Simulation summary

DFT-r2SCAN run on Pd5PtZn6 (No. 71) finished: enthalpy of formation = -0.6 eV/atom
r2SCAN+U shifted to the HSE06 gap run on Mn3(PO4)2 (No. 2) finished: optical absorption edge at 1 μm⁻¹ (direct transitions only) = 5.51 eV, theoretical absorption edge offset above Eg = 0.90 eV, optical absorption edge at 10 μm⁻¹ (direct transitions only) = 6.60 eV, α_direct at λ = 589 nm = 0.00 per μm, ideal solar cell efficiency η (thickness L = 0.5 μm, direct absorption) = 0.0 %
r2SCAN+rVV10 shifted to the HSE06 gap run on K2Sn2Se5 (No. 15) finished: static refractive index n(0) = 2.58, ε∞ = 6.68, n(589 nm) = 3.10, optical anisotropy Δn in the long-wavelength limit = 0.229, optical anisotropy Δn (589 nm) = 0.577, optical absorption edge at 1 μm⁻¹ (direct transitions only) = 1.98 eV
DFT-r2SCAN run on Pt3Sn4 (No. 12) finished: hyperbolic bandwidth = 0.00 eV, average interband ε₂ between 800 and 2500 nm = 33
DFT-r2SCAN run on MgIrAuZn (No. 47) finished: absorptive part of the interband relative permittivity at 0.5 eV = 56, absorptive part of the interband relative permittivity at 0.75 eV = 32, absorptive part of the interband relative permittivity at 1 eV = 23, absorptive part of the interband relative permittivity at 1.25 eV = 23, absorptive part of the interband relative permittivity at 1.5 eV = 22, absorptive part of the interband relative permittivity at 2 eV = 19
DFT-r2SCAN run on BaTeO4 (No. 14) finished: Bader partial charge averaged over Ba sites = 1.68 e, Bader partial charge averaged over Te sites = 3.37 e, Bader partial charge averaged over O sites = -1.26 e
DFT-r2SCAN run on Nb6W2Mo (No. 12) finished: Fermi-level DOS including spin-orbit effects = 0.94 per eV per atom
DFT-r2SCAN run on Sc3Hf2 (C2/c) finished: ⟨V_Bader⟩(Sc) = 14.8 Å3, ⟨V_Bader⟩(Hf) = 36.5 Å3
DFT-r2SCAN run on Y3Mg3Ir2Pt (No. 189) (remark: metallic, and in good metals electrons carry most of the heat) finished: B/G = 2.69, speed of longitudinal sound waves = 4.19 km s⁻¹, shear wave velocity = 2.09 km s⁻¹, mean sound speed = 2.35 km s⁻¹, Debye temperature = 254 K, κ_min = 0.62 W m-1 K-1
r2SCAN+rVV10 run on Ce2NSBr2 (No. 26) finished: volume per atom = 25 Å3/atom
DFT-r2SCAN run on Hf6FeIn2 (No. 189) finished: Hf–Fe nearest-neighbor distance = 2.58 Å, Hf–In nearest-neighbor distance = 3.02 Å
r2SCAN+rVV10 run on Sb4S3 (No. 166) finished: shear elastic modulus = 19.2 GPa, Young modulus = 48.7 GPa, Poisson's ratio σ = 0.27, ρ_calc = 5.23 g/cm3, bulk modulus = 28.7 GPa, AU = 2.0